wurtzite zinc oxide (P6_3mc, No. 186), As-for-O substitution, charge 0, spin 1/2, about Cs symmetry, nucleus: Zn with 3 O at 1.95 to 1.97 Å and 1 As at 2.33 Å, 2.33 Å from the atom with the most spin by PBEsol on HSE06 geometries => C_Q(⁶⁷Zn) 12.8 MHz, spin density integrated over the atom's Voronoi cell 0.040 electrons